WCo (Pmma) by DFT-PBEsol => density of electronic states g(E) within roughly 0.4 eV on either side of the Fermi level 0.897 states/eV per atom
Gd$_2$Ni$_2$SnGe (P$\bar{6}$m2), (1+1) SL by DFT-r2SCAN => density of electronic states g(E) within roughly 0.4 eV on either side of the Fermi level 0.637 states/eV per atom, spin polarization P close to the Fermi level 0.36 %, maximum spin magnetic moment on a single atom 6.813 Bohr magnetons
BaSrCaMg (P4mm), (1+1) SL by WC => density of electronic states g(E) within roughly 0.4 eV on either side of the Fermi level 1.175 states/eV per atom
Mo2CoCu (Pmm2) by DFT (LDA) => density of electronic states g(E) within roughly 0.4 eV on either side of the Fermi level 0.812 states/eV per atom
VCrW$_6$ (Pmmm), (1+1) SL by rSCAN => density of electronic states g(E) within roughly 0.4 eV on either side of the Fermi level 0.450 states/eV per atom
MgHf$_2$ (R$\bar{3}$m) by HSE03 => density of electronic states g(E) within roughly 0.4 eV on either side of the Fermi level 0.466 states/eV per atom
Mn2Ir5Rh5 (Pmma), 2 + 2 superlattice by DFT-r2SCAN => density of electronic states g(E) within roughly 0.4 eV on either side of the Fermi level 0.939 states/eV per atom, spin polarization P close to the Fermi level 27.58 %, maximum spin magnetic moment on a single atom 3.428 Bohr magnetons
Mo$_3$W$_3$Si$_2$ (R32), (1+1) SL by r2SCAN+D3(BJ)-ATM+SOC => density of electronic states g(E) within roughly 0.4 eV on either side of the Fermi level 0.431 states/eV per atom
Ta$_2$Co (I4/mcm) by DFT-r2SCAN => density of electronic states g(E) within roughly 0.4 eV on either side of the Fermi level 0.871 states/eV per atom
Sc$_4$ZrTiO$_2$ (P$\bar{6}$m2), (1+1) SL by DFT (LDA) => density of electronic states g(E) within roughly 0.4 eV on either side of the Fermi level 0.960 states/eV per atom
BaSrZn4Bi4 (P4/mmm), 1 + 1 superlattice by DFT-PBEsol (remark: doubtful: the k-mesh, or the interpolation on it, may be too coarse) => density of electronic states g(E) within roughly 0.4 eV on either side of the Fermi level 0.300 states/eV per atom
Cr2P (Fm-3m) by DFT-r2SCAN => density of electronic states g(E) within roughly 0.4 eV on either side of the Fermi level 0.662 states/eV per atom, spin polarization P close to the Fermi level -41.22 %, maximum spin magnetic moment on a single atom 2.956 Bohr magnetons
6R-tantalum disulfide by DFT (LDA) => density of electronic states g(E) within roughly 0.4 eV on either side of the Fermi level 0.496 states/eV per atom
Pd$_4$Ag$_2$AlGa (Pmmm), (1+1) SL by DFT-PBEsol => density of electronic states g(E) within roughly 0.4 eV on either side of the Fermi level 0.291 states/eV per atom
CoCuNiSi$_3$ (R3m) by DFT (LDA) => density of electronic states g(E) within roughly 0.4 eV on either side of the Fermi level 0.455 states/eV per atom
Cu$_6$SiGe (P2$_1$/m), (2+2) SL by DFT-PBEsol (remark: doubtful: differences from other cells or methods may come from unequal k-meshes, smearings or other settings) => density of electronic states g(E) within roughly 0.4 eV on either side of the Fermi level 0.280 states/eV per atom
Sc2MnFeCoAl (P21/m), 1 + 1 superlattice by rMS-RPBEl => density of electronic states g(E) within roughly 0.4 eV on either side of the Fermi level 0.865 states/eV per atom, spin polarization P close to the Fermi level -11.81 %, maximum spin magnetic moment on a single atom 1.827 Bohr magnetons
Nb$_6$TlIn (P$\bar{4}$m2), (2+2) SL by DFT-PBEsol => density of electronic states g(E) within roughly 0.4 eV on either side of the Fermi level 1.275 states/eV per atom
MgPd$_3$ (Pmmn) by MGGAC => density of electronic states g(E) within roughly 0.4 eV on either side of the Fermi level 0.699 states/eV per atom
Ba2Ag4Zn2SiGe (Pmm2), 1 + 1 superlattice by HSEsol => density of electronic states g(E) within roughly 0.4 eV on either side of the Fermi level 0.274 states/eV per atom
MoTeSeF (P2/m), 1 + 1 superlattice by DFT (LDA) (remark: doubtful: the cells may differ in a second way, such as a distortion that only some of them made, so their differences needn't come from the stated change) => density of electronic states g(E) within roughly 0.4 eV on either side of the Fermi level 0.435 states/eV per atom
orthorhombic nickel germanide (Pnma) by MVS => density of electronic states g(E) within roughly 0.4 eV on either side of the Fermi level 0.312 states/eV per atom
Sn$_4$S$_5$Se$_2$Te (P3m1) by rev-vdW-DF2 => density of electronic states g(E) within roughly 0.4 eV on either side of the Fermi level 0.189 states/eV per atom
HfTiTe$_4$ (C2/m) by rev-vdW-DF2 => density of electronic states g(E) within roughly 0.4 eV on either side of the Fermi level 0.453 states/eV per atom